First-principles data

CaCr2O4 (Fd-3m), no spin | revPBE+U (remark: doubtful: it includes the strain energy of another functional's geometry) | total energy with respect to the ferromagnetically initialized calculation 3461 meV per Cr atom
cadmium chromium sulfide thiospinel, treated as non-magnetic | r²SCAN (remark: doubtful: it includes the strain energy of another functional's geometry) | total energy with respect to the ferromagnetically initialized calculation 2220 meV per Cr atom